Calculated properties

Compound & Space group & System & Functional & Remark & Conduction-band effective mass [m_0] \\
\hline
Zr$_{2}$Sn$_{3}$O$_{10}$ & Cmmm & - & PBEsol & - & 0.36 \\
PbZnTe2 & R3m & - & PBEsol & - & 0.38 \\
GaScAl2O6 & Imm2 & - & PBEsol & - & 0.50 \\
cubic RbPbBr$_{3}$ & - & - & PBEsol & - & 0.19 \\
Ba2SrTi3O9 & Cm & +0.5% biaxial strain in the (001) plane & PBE & - & 1.26 \\
CdInAlO$_{4}$ & R3m & biaxial ε$_{∥}$ = +0.8%, (11$\bar{2}$0) plane & PBEsol & - & 0.21 \\
SrCaO$_{2}$ & P4/mmm & - & PBEsol & doubtful & 0.54 \\
La8N4Te3Se3 & Pm & - & revPBE & - & 0.71 \\
B4N3P & Pmm2 & - & PBE+D3(BJ) & - & 0.31 \\
Ag2TaNbO6 & R-3 & +2% uniaxial strain along [0001] & optB88-vdW & - & 0.46 \\
WS$_{2}$ & P6$_{3}$/mmc & - & LDA & - & 0.49 \\
WMo$_{3}$S$_{8}$ & Imm2 & - & r2SCAN+rVV10 & doubtful & 0.56 \\
K3InCl6 & Fm-3m & - & r2SCAN & - & 0.52 \\
Sn2Ge2SSe3 & Pm & - & LDA (VWN) & doubtful & 0.22 \\
CdZn$_{3}$Se$_{4}$ & Pmm2 & - & PBE+D3 & - & 0.08 \\
CaMg$_{2}$AsBi & P3m1 & - & PBE & - & 0.08 \\